Compound	Space group	Case	Method	Result
CoPtSbO6	P42nm	121Sb Mössbauer spectrum	DFT-r2SCAN	isomeric shift of Sb referred to InSb 7.14 mm/s; Sb quadrupole coupling constant -2.51 mm/s; Vzz(Sb) 5.73 ×10²¹ V/m²; asymmetry parameter of the electric field gradient at Sb 0.67
orthorhombic intermetallic CaMg₅	Cmmm	-	DFT-r2SCAN	free-carrier plasma frequency 6.09 eV; rms band velocity at the Fermi level 8.17 ×10⁵ m/s; ρλ 11.3 ×10⁻¹⁶ Ω m²; minimum plasma frequency 5.93 eV; ωp,max 6.27 eV; resistivity–mean free path product along the best axis 10.8 ×10⁻¹⁶ Ω m²
tetragonal intermetallic Mg₂PdPt₆	P4₂/mnm	-	DFT-r2SCAN	average Bader charge of Mg 1.65 e; average Bader charge of Pd -0.32 e; average Bader charge of Pt -0.50 e
La2Ir4Ga3Sb	P-4m2	-	DFT-r2SCAN	CIELAB lightness L* 77; colour parameter a* 2; CIE b* 1; chroma in the CIE L*a*b* colour space 3
Fe2AlSi	P4/mmm	-	DFT-r2SCAN	mean Fe Bader volume 14.0 Å³; mean Al Bader volume 4.7 Å³; mean Si Bader volume 10.3 Å³
monoclinic intermetallic ScAu₃Al	C2/m	-	DFT-r2SCAN	magnitude of CQ(Al) 4.44 MHz; highest Al NQR frequency 1.28 MHz
hexagonal Mn₄AuSiC₂	P-6m2	-	DFT-r2SCAN	C-projected spin moment magnitude from a calculation with spin-orbit coupling 0.26 μ_B
Ag2SbAsTe4	P2/m	-	r²SCAN+rVV10	Ag–Te nearest-neighbor distance 2.93 angstrom; As–Te nearest-neighbor distance 2.96 angstrom; Sb–Te nearest-neighbor distance 3.03 angstrom
tetragonal intermetallic Fe₆RhIr	P4/mmm	-	DFT-r2SCAN	occupation n_3d per Fe atom 6.6; occupied Fe 3d band centre relative to EF -2.84 eV; occupation n_4d per Rh atom 8.4; occupied Rh 4d band centre relative to EF -3.26 eV; occupation n_5d per Ir atom 8.1; occupied Ir 5d band centre relative to EF -3.44 eV
rhombohedral cesium thallium vanadium chloride CsTl₂VCl₆	R-3	-	DFT-HSE06	largest unsigned sphere-projected magnetic moment among vanadium sites 1.76 μ_B
CrO3	Pnma	-	r²SCAN+rVV10	Vzz(Cr) -3.93 ×10²¹ V/m²; asymmetry parameter of the electric field gradient at Cr 0.19; magnitude of CQ(Cr) 14.2 MHz; highest Cr NQR frequency 7.16 MHz
ScMgZn4	P6/mmm	-	DFT-r2SCAN	mean Sc Bader volume 11.7 Å³; mean Mg Bader volume 6.6 Å³; mean Zn Bader volume 20.6 Å³
orthorhombic K₃Mn₂Br₃Cl₄	Immm	-	r²SCAN+U+rVV10	Vzz(Mn) 1.51 ×10²¹ V/m²; asymmetry parameter of the electric field gradient at Mn 0.32; magnitude of CQ(Mn) 12.0 MHz; highest Mn NQR frequency 3.54 MHz
trigonal cesium lithium chromium iodide Cs₂LiCrI₆	P-3m1	-	r²SCAN+U+rVV10 shifted to the HSE06 gap	calculated absorption onset relative to the band gap 0.32 eV; direct-transition absorption onset at α = 10 × 10⁴ cm⁻¹ 2.41 eV; linear absorption coefficient (direct transitions, 589 nm) 0.034 per μm; ideal solar cell efficiency η (thickness L = 0.5 μm, direct absorption) 14.9 %
monoclinic ZrGeCl₆	C2/m	-	DFT-HSE06	calculated smallest direct gap 3.35 eV; calculated electronic band gap Eg with SOC included 3.25 eV
rhombohedral silver mercury fluoride AgHg₆F₁₂	R-3	-	DFT-r2SCAN	heat of formation -1.49 eV/atom